Relaxed structures from a DFT study of SiClF adsorbed on Si-terminated HfSi(210) (axes b < c < a)

They can include metastable forms and reference structures, such as a clean host or a free molecule. Learned potentials proposed many of the starting structures, and made any amorphous part.

A slab (ClFHf24Si25), relaxed in rev-vdW-DF2 with the first 20 atoms held:
51
Lattice="11.48 0 0 -4.7718 9.3161 0 0 0 22.5" pbc="T T F"
Si 0.788 1.233 6
Si 4.815 4.577 6
Si -1.598 5.891 6
Si 2.429 9.235 6
Hf 9.566 1.217 6.156
Hf 3.223 2.393 6.156
Hf 7.18 5.875 6.156
Hf 0.837 7.051 6.156
Hf 6.514 2.595 6.669
Hf 0.172 3.771 6.669
Hf 4.129 7.253 6.669
Hf -2.214 8.428 6.669
Si 4.923 0.411 6.825
Si 8.95 3.754 6.825
Si 2.537 5.069 6.825
Si 6.564 8.412 6.825
Si 2.329 3.303 8.543
Si 7.395 4.618 8.543
Si -0.057 7.961 8.543
Si 5.009 9.276 8.543
Hf 2.304 9.269 8.748
Hf 0.747 1.102 8.752
Hf 4.682 4.612 8.759
Hf -1.645 5.761 8.765
Hf 9.184 2.488 9.24
Hf 1.64 6.009 9.232
Hf 6.795 7.144 9.248
Hf 4.022 1.338 9.255
Si 6.452 2.521 9.35
Si 0.085 3.759 9.355
Si 4.07 7.18 9.36
Si -2.309 8.413 9.382
Hf 2.237 3.361 11.22
Hf 7.387 4.516 11.186
Hf -0.129 7.947 11.172
Hf 5.001 9.179 11.182
Si -0.142 2.063 11.283
Si 4.98 3.309 11.325
Si 2.579 7.975 11.334
Si -2.533 6.726 11.356
Hf 6.798 1.246 11.614
Hf -0.784 4.749 11.637
Hf 4.358 5.888 11.634
Hf 1.594 0.071 11.765
Si 4.115 1.115 12.03
Si 9.082 2.538 12.065
Si 1.606 5.879 12.055
Si 6.648 7.175 12.057
Si 2.646 2.428 13.601
Cl 1.456 0.631 14.319
F 3.511 2.624 14.956

A slab (ClFHf24Si25), relaxed in rev-vdW-DF2 with the first 20 atoms held:
51
Lattice="11.48 0 0 -4.7718 9.3161 0 0 0 22.5" pbc="T T F"
Si 0.788 1.233 6
Si 4.815 4.577 6
Si -1.598 5.891 6
Si 2.429 9.235 6
Hf 9.566 1.217 6.156
Hf 3.223 2.393 6.156
Hf 7.18 5.875 6.156
Hf 0.837 7.051 6.156
Hf 6.514 2.595 6.669
Hf 0.172 3.771 6.669
Hf 4.129 7.253 6.669
Hf -2.214 8.428 6.669
Si 4.923 0.411 6.825
Si 8.95 3.754 6.825
Si 2.537 5.069 6.825
Si 6.564 8.412 6.825
Si 2.329 3.303 8.543
Si 7.395 4.618 8.543
Si -0.057 7.961 8.543
Si 5.009 9.276 8.543
Hf 2.296 9.279 8.747
Hf 0.739 1.109 8.762
Hf 4.686 4.615 8.757
Hf -1.646 5.766 8.755
Hf 4.036 1.337 9.248
Hf 9.173 2.483 9.249
Hf 1.644 5.996 9.232
Si 0.075 3.761 9.345
Hf 6.787 7.144 9.25
Si 6.456 2.526 9.391
Si 4.062 7.188 9.352
Si -2.317 8.419 9.353
Hf 2.233 3.375 11.171
Hf 7.379 4.535 11.191
Hf -0.163 7.983 11.217
Hf 4.994 9.19 11.187
Si -0.14 2.083 11.344
Si 4.972 3.359 11.34
Si -2.551 6.727 11.336
Si 2.572 7.974 11.284
Hf 1.578 0.076 11.642
Hf -0.785 4.749 11.628
Hf 4.349 5.913 11.628
Hf 6.748 1.245 11.766
Si 3.909 1.308 11.998
Si 1.623 5.849 12.044
Si 9.065 2.559 12.054
Si 6.654 7.197 12.071
Si -0.038 8.968 13.592
Cl 6.601 0.731 14.326
F -0.863 9.148 14.978

A slab (ClFHf24Si25), relaxed in rev-vdW-DF2 with the first 20 atoms held:
51
Lattice="11.48 0 0 -4.7718 9.3161 0 0 0 22.5" pbc="T T F"
Si 0.788 1.233 6
Si 4.815 4.577 6
Si -1.598 5.891 6
Si 2.429 9.235 6
Hf 9.566 1.217 6.156
Hf 3.223 2.393 6.156
Hf 7.18 5.875 6.156
Hf 0.837 7.051 6.156
Hf 6.514 2.595 6.669
Hf 0.172 3.771 6.669
Hf 4.129 7.253 6.669
Hf -2.214 8.428 6.669
Si 4.923 0.411 6.825
Si 8.95 3.754 6.825
Si 2.537 5.069 6.825
Si 6.564 8.412 6.825
Si 2.329 3.303 8.543
Si 7.395 4.618 8.543
Si -0.057 7.961 8.543
Si 5.009 9.276 8.543
Hf 2.304 9.27 8.749
Hf 0.747 1.102 8.752
Hf 4.683 4.613 8.759
Hf -1.645 5.761 8.765
Hf 9.181 2.489 9.241
Hf 1.64 6.01 9.232
Hf 6.794 7.144 9.249
Hf 4.022 1.337 9.252
Si 6.45 2.522 9.351
Si 0.085 3.759 9.353
Si 4.069 7.181 9.361
Si -2.31 8.415 9.377
Hf 2.235 3.359 11.218
Hf 7.386 4.516 11.187
Hf -0.131 7.946 11.172
Hf 5 9.178 11.183
Si -0.148 2.062 11.272
Si 4.977 3.312 11.333
Si 2.577 7.974 11.334
Si -2.535 6.726 11.356
Hf 6.802 1.246 11.612
Hf -0.784 4.748 11.636
Hf 4.356 5.889 11.634
Hf 1.589 0.067 11.758
Si 4.122 1.115 12.027
Si 9.082 2.541 12.067
Si 1.607 5.874 12.057
Si 6.647 7.18 12.063
Si 2.546 2.298 13.573
F 1.592 0.835 13.873
Cl 3.481 2.425 15.429

A slab (ClFHf24Si25), relaxed in rev-vdW-DF2 with the first 20 atoms held:
51
Lattice="11.48 0 0 -4.7718 9.3161 0 0 0 22.5" pbc="T T F"
Si 0.788 1.233 6
Si 4.815 4.577 6
Si -1.598 5.891 6
Si 2.429 9.235 6
Hf 9.566 1.217 6.156
Hf 3.223 2.393 6.156
Hf 7.18 5.875 6.156
Hf 0.837 7.051 6.156
Hf 6.514 2.595 6.669
Hf 0.172 3.771 6.669
Hf 4.129 7.253 6.669
Hf -2.214 8.428 6.669
Si 4.923 0.411 6.825
Si 8.95 3.754 6.825
Si 2.537 5.069 6.825
Si 6.564 8.412 6.825
Si 2.329 3.303 8.543
Si 7.395 4.618 8.543
Si -0.057 7.961 8.543
Si 5.009 9.276 8.543
Hf 0.734 1.112 8.747
Hf 4.688 4.62 8.765
Hf -1.653 5.768 8.76
Hf 2.303 9.268 8.755
Hf 4.024 1.331 9.216
Hf 9.181 2.476 9.239
Hf 1.641 6 9.246
Hf 6.792 7.15 9.241
Si 0.072 3.764 9.348
Si -2.315 8.418 9.342
Si 6.458 2.516 9.39
Si 4.065 7.185 9.376
Hf 2.221 3.344 11.18
Hf 7.356 4.531 11.233
Hf -0.152 8.008 11.179
Hf 4.97 9.207 11.185
Si -0.146 2.084 11.323
Si 4.897 3.305 11.259
Si -2.538 6.751 11.353
Si 2.554 7.984 11.364
Hf 1.575 0.089 11.613
Hf -0.799 4.749 11.633
Hf 6.733 1.248 11.742
Hf 4.356 5.895 11.669
Si 3.938 1.204 12.013
Si 9.082 2.532 12.027
Si 6.641 7.253 12.019
Si 1.594 5.858 12.068
Si 6.371 3.888 13.483
Cl 6.475 1.813 14.341
F 5.065 4.374 14.353

A slab (ClFHf24Si25), relaxed in rev-vdW-DF2 with the first 20 atoms held:
51
Lattice="11.48 0 0 -4.7718 9.3161 0 0 0 22.5" pbc="T T F"
Si 0.788 1.233 6
Si 4.815 4.577 6
Si -1.598 5.891 6
Si 2.429 9.235 6
Hf 9.566 1.217 6.156
Hf 3.223 2.393 6.156
Hf 7.18 5.875 6.156
Hf 0.837 7.051 6.156
Hf 6.514 2.595 6.669
Hf 0.172 3.771 6.669
Hf 4.129 7.253 6.669
Hf -2.214 8.428 6.669
Si 4.923 0.411 6.825
Si 8.95 3.754 6.825
Si 2.537 5.069 6.825
Si 6.564 8.412 6.825
Si 2.329 3.303 8.543
Si 7.395 4.618 8.543
Si -0.057 7.961 8.543
Si 5.009 9.276 8.543
Hf 2.301 9.265 8.745
Hf 0.747 1.105 8.766
Hf 4.684 4.607 8.752
Hf -1.649 5.77 8.773
Hf 4.028 1.336 9.232
Hf 9.171 2.486 9.227
Hf 1.642 6.005 9.241
Si 6.449 2.519 9.348
Hf 6.795 7.141 9.25
Si 0.078 3.771 9.361
Si 4.066 7.178 9.351
Si -2.311 8.42 9.394
Si -0.182 2.04 11.243
Hf 2.234 3.33 11.228
Hf 7.382 4.518 11.185
Hf -0.138 7.971 11.184
Hf 4.981 9.166 11.183
Si 4.968 3.311 11.344
Si 2.567 7.977 11.339
Si -2.535 6.729 11.373
Hf 6.751 1.236 11.613
Hf 4.353 5.895 11.625
Hf -0.786 4.74 11.664
Hf 1.57 0.094 11.769
Si 4.045 1.165 11.997
Si 9.046 2.519 12.042
Si 1.605 5.883 12.056
Si 6.644 7.167 12.06
Si 1.23 2.73 13.483
Cl 1.191 0.651 14.338
F -0.044 3.312 14.344
